| compound | space group | theory | remark | result |
|---|---|---|---|---|
| LaCuSnS3 | No. 40 | DFT (PBEsol) | - | lowest optical phonon at the zone centre (negative if imaginary) 45.76 cm⁻¹; mean electronic relative permittivity 9.425; long-wavelength refractive index (mean over directions) 3.070 |
| SnGeC3Si | No. 8 | hybrid DFT (HSE06) | doubtful: it includes the strain energy of another functional's geometry | energy of mixing from SnGe4Si and SnC4Si in the Cm structure 22.79 meV/atom |